Calculated properties

We ran DD-PBE0 on HSE06 geometries on a N dopant on an O site paired with an O vacancy (NO–VO) in zircon-type HfSiO₄ (charge 0, spin 1/2, about Cs symmetry, nucleus: Hf with 6 O at 2.05 to 2.26 Å and 1 N at 2.11 Å, 3.05 Å from the atom with the most spin) (remark: this charge is never the stable one) and found that its spin density integrated over the atom's Voronoi cell is 0.034 electrons.
We ran PBEsol on HSE06 geometries on a vacancy of C next to a vacancy of C in 3C-SiC (space group F-43m) (3C polytype, charge +1, spin 1/2, about Cs symmetry, nucleus: Si with 2 C at 2.02 Å and 3 Si at 2.38 to 2.63 Å, 2.63 Å from the atom with the most spin) and found that its spin density integrated over the atom's Voronoi cell is 0.103 electrons.
We ran r²SCAN on HSE06 geometries on interstitial C in diamond cubic Si (space group Fd-3m) (charge +1, spin 1/2, about C2v symmetry, nucleus: Si with 4 Si at 2.34 to 2.36 Å, 5.32 Å from the atom with the most spin, mean of 4 alike) and found that its spin density integrated over the atom's Voronoi cell is 0.011 electrons.
When an Y dopant on a Si site (YSi) in beta-Si₃N₄ (charge 0, spin 1/2, about Cs symmetry, nucleus: Y with 5 N at 2.08 to 2.84 Å, part of the defect, 2.17 Å from the atom with the most spin) is calculated with DD-PBE0 on HSE06 geometries, the spin density integrated over the atom's Voronoi cell is -0.006 electrons.
When an O vacancy (VO) in A-La₂O₃ (charge -1, spin 1/2, on the O site with 6 La at a mean 2.73 Å, about C3v symmetry, nucleus: La with 6 O at 2.34 to 2.73 Å, 6.13 Å from the atom with the most spin, mean of 3 alike) is calculated with r²SCAN on HSE06 geometries (remark: this charge is never the stable one; the defect's images may have set the spin's place), the spin density integrated over the atom's Voronoi cell is -0.004 electrons.
When a C interstitial defect (Cᵢ) in monoclinic HfO₂ (space group P2₁/c, No. 14) (charge +1, spin 1/2, about C1 symmetry, nucleus: Hf with 7 O at 2.03 to 2.22 Å, 3.0 Å from the atom with the most spin) is calculated with r²SCAN on HSE06 geometries, the spin density integrated over the atom's Voronoi cell is 0.015 electrons.
When a F dopant on an O site paired with an O vacancy (FO–VO) in monoclinic ZrO₂ (space group P2₁/c, No. 14) (charge 0, spin 1/2, on the O site with 4 Zr at a mean 2.21 Å and the O site with 3 Zr at a mean 2.09 Å, about C1 symmetry, nucleus: Zr with 6 O at 2.09 to 2.26 Å, 3.34 Å from the atom with the most spin) is calculated with HSE, the spin density integrated over the atom's Voronoi cell is 0.122 electrons, the site-projected net spin of s character (PAW sphere) is 0.007 electrons, the integrated p spin density inside the atomic PAW sphere is 0.001 electrons and the d-orbital spin population in the atom's PAW sphere is 0.073 electrons.
We ran DD-PBE0 on HSE06 geometries on an Al dopant on a Ga site paired with a Ga vacancy (AlGa–VGa) in InGaZnO₄ (space group P2/m, No. 10) (Ga and Zn ordered in rows, charge -2, spin 1/2, about Cs symmetry, nucleus: Zn with 5 O at 1.99 to 2.08 Å, 2.08 Å from the atom with the most spin, mean of 2 alike) and found that its spin density integrated over the atom's Voronoi cell is -0.002 electrons.
When a Mn dopant on a Zn site (MnZn) in ZnO (charge +2, spin 3/2, about Cs symmetry, nucleus: Mn with 4 O at 1.77 to 1.82 Å, part of the defect and with the most spin) is calculated with DD-PBE0 on HSE06 geometries, the spin density integrated over the atom's Voronoi cell is 2.842 electrons.
We ran HSE on a P vacancy (VP) in GaP (charge 0, spin 1/2, about Cs symmetry, nucleus: P with 4 Ga at 2.35 to 2.37 Å, 2.36 Å from the atom with the most spin, mean of 2 alike) (remark: this charge is never the stable one) and found that its spin density integrated over the atom's Voronoi cell is 0.036 electrons, its site-projected net spin of s character (PAW sphere) is 0.003 electrons, its integrated p spin density inside the atomic PAW sphere is 0.017 electrons and its d-orbital spin population in the atom's PAW sphere is 0.001 electrons.
We ran PBEsol on HSE06 geometries on a lattice vacancy (VGe) in Ge (at the measured lattice, charge -1, spin 1/2, about Cs symmetry, nucleus: Ge with 4 Ge at 2.46 to 2.53 Å, 5.75 Å from the atom with the most spin) (remark: probably depends on the cell's size; sensitive to the k-mesh) and found that its spin density integrated over the atom's Voronoi cell is 0.023 electrons.
When an O vacancy paired with a Zr vacancy (VO–VZr) in ordered Hf₀.₅Zr₀.₅O₂ (space group Pc, No. 7) (polar orthorhombic phase, Hf and Zr in alternate (001) planes, charge -3, spin 1/2, on the O site with 1 Hf and 2 Zr at a mean 2.11 Å, about C1 symmetry, nucleus: Hf with 6 O at 2.02 to 2.22 Å, 3.53 Å from the atom with the most spin) is calculated with DD-PBE0 on HSE06 geometries, the spin density integrated over the atom's Voronoi cell is 0.287 electrons.